Computed values

With HSE06 on r2SCAN+rVV10 geometries, we obtain for a Pca2_1 Hf0.5Zr0.5O2 (011) slab in vacuum (8 cation layers) (polar axis c, Hf and Zr in alternate planes, at +1.5% biaxial strain, bare, faces named by its polarization as cut) (remark: not checked against measurements; the film left that phase as it relaxed, and what it became depends on the search) a (E_slab − N·E_bulk)/(2A), with E_bulk at the same strain as the slab of 1.254 J/m², an E − E_bulk(monoclinic P21/c, unstrained) of 461.1 meV per cation and a vacuum-level shift on going from the negatively to the positively polarised face of 0.01 eV. With one-shot HSE06 on r2SCAN+rVV10 orbitals and geometries, we obtain for a free-standing (001) film of 6 cation layers cut from tetragonal (P42/nmc) ZrO2 (indexed on a 3.6 × 3.6 × 5.2 Å cell, with 2 H2O taken up on each face per 26 Å² cell) (remark: not checked against measurements; the film left that phase as it relaxed, and what it became depends on the search) a slab energy in excess of the bulk crystal and free H2O at 0 K, divided by the total area of both surfaces of -0.255 J/m² and a total energy referenced to the bulk monoclinic (P21/c) crystal and isolated H2O molecules at T = 0 K of 27.9 meV per cation.